[rev-vdW-DF2] tetragonal GeHfTe (#129), (100) slab, film thickness 9.6 Å (remark: doubtful: it includes the strain energy of another functional's geometry): E_surf = 1.3 J/m^2